First-principles data

At the PET-OMat-S (machine-learned potential) level, rhombohedral Ni3Cu3Fe [R3m] shows a mean atomic volume of 11.3 Å³ per atom.
According to MS0, TiNi2Zn [P4/mmm] has a mean atomic volume of 12.3 Å³ per atom.
According to rev-vdW-DF2, orthorhombic TiSe3 [Cmcm] ((010) in-plane biaxial strain of +2.4%) has a mean atomic volume of 22.4 Å³ per atom.
According to MEAM (force field), Mn2Fe4CoNi5 [Pmm2] (+1% uniaxial strain along [010]) has a mean atomic volume of 11.6 Å³ per atom.